DFT results

wurtzite GaN in P63mc, F on N's site next to Mn on Ga's site, in its lowest form at each charge by DD-r²SCAN (remark: not checked against measurements) → transition level above valence band (+2/+1) 0.88 eV, pressure coefficient of the transition level's height above the valence band (+2/+1) 7 meV/GPa, pressure coefficient of the transition level's depth below the conduction band (+2/+1) 30 meV/GPa